GGA-PBEsol predicts that B3-type AlN with cation-site occupancies of 16.7% Mg and 8.33% V (zero stress, one Al36Mg8V4N48 special quasirandom structure (SQS)) (remark: not checked against measurements; a structure has almost no gap, so the k-mesh may be too coarse) has an energy relative to the wurtzite phase of 99.9 meV per formula unit.
r2SCAN+rVV10 predicts that rock-salt ZnO co-doped with 8.33 at.% Li and 8.33 at.% Ga (cation basis) (zero stress, one Zn40Li4Ga4O48 special quasirandom structure (SQS)) (remark: this method missed its lab check) has an energy relative to the wurtzite phase of 87.5 meV per formula unit.
r2SCAN+rVV10 predicts that rock salt Al0.75Sc0.25N with Y on 4.17% of the cation sites (stress-free, one quasi-random Al34Sc12Y2N48 cell) (remark: this method missed its lab check) has an energy relative to the wurtzite phase of 192.4 meV per formula unit.
HSE06 on r2SCAN+rVV10 geometries predicts that rock-salt AlN co-doped with 12.5 at.% Zn and 12.5 at.% Hf (cation basis) (zero stress, one Al36Zn6Hf6N48 special quasirandom structure (SQS)) (remark: the same calculation in r2SCAN+rVV10 missed its lab check) has an energy relative to the wurtzite phase of 256.6 meV per formula unit.
HSE06 on r2SCAN+rVV10 geometries gives rock salt Al0.67Sc0.33N with Zn on 4.17% of the cation sites and Ti on 4.17% of the cation sites (stress-free, one quasi-random Al28Sc16Ti2Zn2N48 cell) (remark: the same calculation in r2SCAN+rVV10 missed its lab check) an energy relative to the wurtzite phase of 100.2 meV per formula unit.
GGA-PBEsol predicts that calcium and hafnium co-doped GaN, hexagonal BN-like polymorph with planarity enforced, 4.17% and 4.17% of cation sites respectively (zero stress, one Ga44Ca2Hf2N48 special quasirandom structure (SQS)) (remark: not checked against measurements) has an energy relative to the wurtzite phase of 389.7 meV per formula unit.
HSE06 on r2SCAN+rVV10 geometries gives rock-salt Al0.67Sc0.33N co-doped with 2.08 at.% Mg and 2.08 at.% Hf (cation basis) (zero stress, one Al30Sc16HfMgN48 special quasirandom structure (SQS)) (remark: the same calculation in r2SCAN+rVV10 missed its lab check) an energy relative to the wurtzite phase of 99.3 meV per formula unit.
DFT-LDA predicts that cubic zinc-blende AlN with 33.3% of the cations substituted by Y (zero stress, one Al32Y16N48 special quasirandom structure (SQS)) (remark: not checked against measurements) has an energy relative to the wurtzite phase of 97.9 meV per formula unit.